Simulation summary

According to r2SCAN meta-GGA, the (001) CsSeO4 surface [No. 141] (3.6 Å thick film) has a density of states within about 0.2 eV of the Fermi level of 1.563 states/eV per atom.
According to GGA-PBEsol, the (0001) surface of Fe3Co2 [R-3m] (12.3 Å film) has a density of states within about 0.2 eV of the Fermi level of 0.841 states/eV per atom, a spin polarisation near the Fermi level of -61.53 % and a largest spin moment on one atom of 2.625 μB.
At the rev-vdW-DF2 level, MnNiAl2 [No. 123] shows a density of states within about 0.2 eV of the Fermi level of 0.438 states/eV per atom, a mean Fermi velocity of 4.549 10⁵ m/s, a spin polarisation near the Fermi level of -31.04 % and a largest spin moment on one atom of 1.936 μB.
According to PBE+D4, a free-standing 2D crystal of ZnSiCS [No. 160] (N = 3 layers) has a density of states within about 0.2 eV of the Fermi level of 0.225 states/eV per atom.
According to DFT-LDA, the (100) HfTaSi4 surface [No. 51] (3.6 Å thick film) (remark: doubtful) has a density of states within about 0.2 eV of the Fermi level of 0.632 states/eV per atom.
According to GGA-PBE, a (100) film of Hf2Pd (about 8 Å thick, with Hg for the outermost Pd) has a density of states within about 0.2 eV of the Fermi level of 1.005 states/eV per atom.
According to DFT-LDA, the (101) surface of CuAl2-type CrSb2 [I4/mcm] (4.3 Å film) (remark: doubtful) has a density of states within about 0.2 eV of the Fermi level of 0.699 states/eV per atom and a spin polarisation near the Fermi level of 33.93 %.
At the WC level, the (110) NiCuAl2 surface [No. 123] (4.1 Å thick film) shows a density of states within about 0.2 eV of the Fermi level of 0.358 states/eV per atom.
According to GGA-PBE, a thin film exposing the (001) face of WMo (~10 Å thick ({211} of the parent cubic lattice), outermost W replaced by V) has a density of states within about 0.2 eV of the Fermi level of 0.890 states/eV per atom.
According to r2SCAN meta-GGA, the (010) surface of TiTaSi4 [Amm2] (3.5 Å film) has a density of states within about 0.2 eV of the Fermi level of 0.733 states/eV per atom.
At the PBE+D3(BJ) level, a free-standing 2D crystal of TiOCl [No. 59] (1L nanosheet) shows a density of states within about 0.2 eV of the Fermi level of 0.533 states/eV per atom.
According to r2SCAN meta-GGA, the (11-20) surface of YAuGe [P63mc] (6.7 Å film) has a density of states within about 0.2 eV of the Fermi level of 0.508 states/eV per atom.
According to DFT-LDA, the (110) TiMoN surface [No. 74] (7.4 Å thick film) has a density of states within about 0.2 eV of the Fermi level of 0.691 states/eV per atom.
At the GGA-PBEsol level, Ti2HfCN2 [No. 44] shows a density of states within about 0.2 eV of the Fermi level of 0.359 states/eV per atom.
At the GGA-PBEsol level, the (110) RuFe2Ni3 surface [No. 123] (5.3 Å thick film) shows a density of states within about 0.2 eV of the Fermi level of 1.099 states/eV per atom, a spin polarisation near the Fermi level of -33.50 % and a largest spin moment on one atom of 2.933 μB.
According to DFT-LDA, LaYTe6 [No. 38] (remark: doubtful) has a density of states within about 0.2 eV of the Fermi level of 0.256 states/eV per atom.